DFT results

- PbSn4Se5 (I4/mmm), +2.4% biaxial strain in the (001) plane, other dimensions held: r2SCAN meta-GGA mean in-plane stress, positive in tension 2.936 GPa
- In3GaO6 (R3), +2.4% biaxial strain in the (0001) plane, other dimensions held: GGA-PBE mean in-plane stress, positive in tension 8.840 GPa
- Ge2Ga2Te5 (P-3m1, trigonal), +3% biaxial strain in the (0001) plane: rev-vdW-DF2 mean in-plane stress, positive in tension 1.748 GPa
- 24R-silicon carbide (R3m, rhombohedral), +3.6% biaxial strain in the (0001) plane, other dimensions held: DFT-LDA mean in-plane stress, positive in tension 19.09 GPa
- wurtzite MgTe (P63mc), +1.2% biaxial strain in the (0001) plane: DFT-LDA mean in-plane stress, positive in tension 0.846 GPa
- Mo2STe3 (P3m1, trigonal), -2% biaxial strain in the (0001) plane: rev-vdW-DF2 mean in-plane stress, positive in tension -3.831 GPa
- IrRh2Al3 (C2/m, monoclinic), -2.4% biaxial strain in the (001) plane: GGA-PBEsol mean in-plane stress, positive in tension -11.81 GPa
- Ag3Cu2In (P-6m2, hexagonal), +3% biaxial strain in the (0001) plane, other dimensions held: GGA-PBE mean in-plane stress, positive in tension 4.654 GPa
- magnesium metagermanate (C2/m, monoclinic), -2% biaxial strain in the (001) plane: GGA-PBEsol mean in-plane stress, positive in tension -5.863 GPa
- tetragonal rutile tin dioxide, +2% biaxial strain in the (001) plane: DFT-LDA mean in-plane stress, positive in tension 5.879 GPa
- InCu7O4 (C2/m, monoclinic), +2.25% biaxial strain in the (001) plane, other dimensions held: GGA-PBEsol mean in-plane stress, positive in tension 3.779 GPa
- CrMoN2 (Cm, monoclinic), -1.2% biaxial strain in the (100) plane: GGA-PBEsol mean in-plane stress, positive in tension -8.859 GPa
- TaNbRu2 (P4/mmm), -3.6% biaxial strain in the (001) plane: GGA-PBE mean in-plane stress, positive in tension -12.37 GPa
- AuHgPb8 (C222, orthorhombic), +1.5% biaxial strain in the (010) plane: GGA-PBE mean in-plane stress, positive in tension 0.678 GPa
- AgCu2Sn (Amm2, orthorhombic), -0.75% biaxial strain in the (100) plane: GGA-PBEsol (remark: doubtful) mean in-plane stress, positive in tension -1.030 GPa
- alpha-germanium nitride, +3% biaxial strain in the (11-20) plane, other dimensions held: GGA-PBEsol mean in-plane stress, positive in tension 11.20 GPa
- HfGe3O8 (Cmmm, orthorhombic), -3.6% biaxial strain in the (001) plane: r2SCAN meta-GGA mean in-plane stress, positive in tension -16.94 GPa
- Mg2Ge2N3Cl3 (R3, rhombohedral), +3.6% biaxial strain in the (10-10) plane, other dimensions held: GGA-PBEsol mean in-plane stress, positive in tension 5.398 GPa
- In2SbBi (P4mm, tetragonal), +2.4% biaxial strain in the (110) plane: PBE+D3(BJ) mean in-plane stress, positive in tension 1.345 GPa
- cadmium metastannate (C2/m, monoclinic), +2% biaxial strain in the (001) plane, other dimensions held: DFT-LDA mean in-plane stress, positive in tension 5.641 GPa
- InGa3As4 (P-43m, cubic), +2.4% biaxial strain in the (001) plane: GGA-PBEsol mean in-plane stress, positive in tension 2.153 GPa
- Sn2GeSi3N8 (Pm, monoclinic), -3% biaxial strain in the (001) plane, other dimensions held: GGA-PBEsol mean in-plane stress, positive in tension -10.80 GPa
- PZT 50/50 (Pmm2, orthorhombic), +1.5% biaxial strain in the (001) plane: SevenNet-0 (machine-learned potential) mean in-plane stress, positive in tension 0.873 GPa
- orthorhombic copper germanium selenide, -0.5% biaxial strain in the (001) plane: GGA-PBEsol (remark: doubtful) mean in-plane stress, positive in tension -0.453 GPa